Computed values

Crystal	Symmetry	Case	Theory	Substitution energy [eV]
CrIr6Ti	No. 187	Au replacing Ir (Au_Ir) (site 2 of 2), on 1 of 18 sublattice sites	r2SCAN	1.4
ordered Cd<sub>0.25</sub>Hg<sub>0.75</sub>Te	Pmn2<sub>1</sub>	bismuth substituting for tellurium (site 2 of 3), 1-in-16 replacement	r2SCAN	1.5